DFT results

SrPd2Pt2Ag in Imm2 | GAM | near-Fermi-level density of states (DOS, window half-width ≈ 0.4 eV): 0.633 states/eV per atom | maximum zone-centre vibrational frequency of the computational cell: 210.0 cm-1
Cu₂Sr₃BaO₄Se₂ in I4mm | DFT (PBEsol) | near-Fermi-level density of states (DOS, window half-width ≈ 0.4 eV): 0.344 states/eV per atom | Hill shear modulus: 39.70 GPa | Hill Young's modulus EH: 100.6 GPa | maximum zone-centre vibrational frequency of the computational cell: 518.5 cm-1 | energy relative to the composition-weighted average of Ba₂CuO₂Se and Sr₂CuO₂Se in their P4/mmm forms: 4.626 meV/atom | isotropic Poisson ratio (VRH): 0.267
IrGe in Pnma | rev-vdW-DF2 | near-Fermi-level density of states (DOS, window half-width ≈ 0.4 eV): 0.547 states/eV per atom
Cu₄MgP₂ in P4₂/mnm, -2.4% biaxial strain in the (001) plane | DFT-LDA | near-Fermi-level density of states (DOS, window half-width ≈ 0.4 eV): 0.154 states/eV per atom
Ta₁₀SiGe in C2/m | HSE12s | near-Fermi-level density of states (DOS, window half-width ≈ 0.4 eV): 0.581 states/eV per atom
V₃TiC₄ in Pmm2 | DFT (PBEsol) | near-Fermi-level density of states (DOS, window half-width ≈ 0.4 eV): 0.615 states/eV per atom | Hill shear modulus: 64.71 GPa | Hill Young's modulus EH: 176.0 GPa | maximum zone-centre vibrational frequency of the computational cell: 708.7 cm-1 | isotropic Poisson ratio (VRH): 0.360 | polycrystalline longitudinal sound velocity: 8.123 km s⁻¹
Zr₆C₅ in C2/m, on the lattice of Ti6C5 | optB86b-vdW | near-Fermi-level density of states (DOS, window half-width ≈ 0.4 eV): 0.248 states/eV per atom
Ga₄SrBa₃Si₄ in P-6m2, -2.25% uniaxial strain along [0001] | MS-PBEl | near-Fermi-level density of states (DOS, window half-width ≈ 0.4 eV): 0.432 states/eV per atom | ΔE vs. the undeformed cell: 3.531 meV/atom | stress along the uniaxial loading direction (positive for tension): -1.874 GPa
Ni₅Ag in Cmmm | DFT (PBEsol) | near-Fermi-level density of states (DOS, window half-width ≈ 0.4 eV): 1.532 states/eV per atom | spin polarization near the Fermi level: -58.72 % | maximum zone-centre vibrational frequency of the computational cell: 293.5 cm-1 | largest on-site spin moment: 0.587 μB
magnetite (Fe3O4) in Fd-3m, +1.5% uniaxial strain along [001] | HSE06 hybrid DFT | near-Fermi-level density of states (DOS, window half-width ≈ 0.4 eV): 0.186 states/eV per atom | spin polarization near the Fermi level: -100 % | largest on-site spin moment: 4.008 μB | ΔE vs. the undeformed cell: 0.653 meV/atom | stress along the uniaxial loading direction (positive for tension): 2.116 GPa; vs observed: unstrained Fe3O4 (Fd-3m): ordered moment = 3.82 μB (for Fe, A site, polarized neutron diffraction)
pyrite IrO₂ | HSE06 hybrid DFT | near-Fermi-level density of states (DOS, window half-width ≈ 0.4 eV): 0.533 states/eV per atom
AlB2-type MnB₂, +2.25% shear strain between [0001] and [11-20] | r²SCAN+rVV10 | near-Fermi-level density of states (DOS, window half-width ≈ 0.4 eV): 0.144 states/eV per atom | largest on-site spin moment: 3.032 μB; vs observed: unstrained MnB2 (P6/mmm): ordered moment = 2.6 μB (for Mn, 77 K)
PbAg₂SeTe₂ in Cmc2₁, on the lattice of Ag2SnSeTe2 | DFT-LDA | near-Fermi-level density of states (DOS, window half-width ≈ 0.4 eV): 0.530 states/eV per atom
CaSrSb₄ in P-1, -0.5% biaxial strain in the (001) plane | AM05 | near-Fermi-level density of states (DOS, window half-width ≈ 0.4 eV): 0.318 states/eV per atom
MoNb₃Ti₄N₄ in I4mm | AM05 | near-Fermi-level density of states (DOS, window half-width ≈ 0.4 eV): 0.561 states/eV per atom
AlRh₃ in P4/mbm | HSE12s | near-Fermi-level density of states (DOS, window half-width ≈ 0.4 eV): 0.531 states/eV per atom